Calculated properties

With HISS, we obtain for interstitial sodium near the Si4O5N2/Si(001) heterointerface (1.4 Å into the amorphous Si4O5N2 from interface 2, bonded to 6 O at charge +1, Fermi level at the VBM of Si, against bcc Na) (remark: one site in one model; a hybrid's energy for a metal is a doubtful reference; not checked against measurements) an E_form(q = +1) of -1.15 eV. Calculations on a bilayer of GaSe-type GaInSe2 (Se-Ga-In-Se from the bottom) on SnSe2 midway between AbC AccA and AbC BaaB stacking (sites lettered from the bottom, anions in capitals, strained to a common lattice) with HSE06-D3(BJ) on r2SCAN+rVV10 geometries (remark: not checked against measurements) yield a potential step ΔV (upper minus lower vacuum) of -246.0 mV. With r2SCAN ΔSCF on r2SCAN+rVV10 geometries, we obtain for an O atom (in C2H7O3Si; bonded to 2 O) of the adsorbed product of the step O-SiHMe2* + O3 → O-SiMe2(OOOH)* (earlier: SiH2Me2 binds at O-H and loses H as H2) on low-cristobalite SiO2 (101) facet terminated by single silanols at 4.9/nm² (coverage 0.61 per nm²) (remark: its lab check passed, but had no case like this; the product may have lower forms; less sure, as electrons probably drifted into a level that the hole pulls down) an O 1s binding energy (referenced to the vacuum level of the adsorbate-free surface, calibrated to one measured line) of 540.70 eV, a XPS chemical shift of O 1s from the substrate component of 2.72 eV and a core-hole screening contribution to the O 1s BE shift relative to the substrate signal of -0.21 eV. Calculations on gaseous MnCp(CO)2(OH2) (name: aquadicarbonyl(cyclopentadienyl)manganese) with r2SCAN-D4//ωB97X-D3(BJ) (remark: not checked against measurements; the double hybrid and the other functionals disagree) yield an adiabatic ionization energy of 6.54 eV and an EA_ad (anion is a loosely bound fragment complex) of 1.36 eV. Calculations on a lone In adatom on an octahedrally coordinated (1T) SnS2 monolayer with PBEsol (remark: the same calculation in r2SCAN+rVV10 missed its lab check on metal adatoms) yield an adsorption energy referenced to the isolated gas-phase atom (negative if bound) of -2.569 eV. With ωB97M-V/C-PCM//B3LYP-D4, we obtain for the conversion of H2O and Cd(OH)(SeH)(H2O)2 to Cd(OH)2(H2O)2 and SeH2 in an aqueous medium (undissociated molecules at 1 mol/L in pure water, no explicit solvent) (remark: checked against only a few measurements) a ΔrG(25 °C) of 93.1 kJ/mol. With r2SCAN-D4/SMD//B3LYP-D4, we obtain for the Si–N bond-breaking reaction between H3PO4 and Si(OH)3-NHSiH3 (silicon nitride in the cluster approximation) under aqueous conditions (6 further explicit waters, etchant at 1 mol/L, associative path) (remark: this method missed its lab check; ωB97M-V's Si-N barriers are far below those from measured etch rates) a ΔG‡(25 °C, largest rise from reactants or any earlier minimum) of 33.6 kJ/mol and a log10 of the reaction rate per bond in 1/s from the Eyring equation at 25 °C with 1 M etchant of 6.9. With PBEsol on HSE06 geometries, we obtain for C replacing O next to Li at an interstitial site in β-Ga2O3 (C2/m, no. 12) (charge 0, spin 1/2, on the O site with 4 Ga at a mean 2.01 Å, about C1 symmetry, nucleus: Ga with 5 O at 1.89 to 2.14 Å, 1 C at 2.00 Å and 1 Li at 2.27 Å, 2.0 Å from the atom with the most spin) (remark: this charge is never the stable one; the isotropic part lacks core polarization) a Fermi contact term for ⁶⁹Ga of -113 MHz and an axial hyperfine coupling constant b of ⁶⁹Ga (with A∥ = a + 2b) of 2.50 MHz.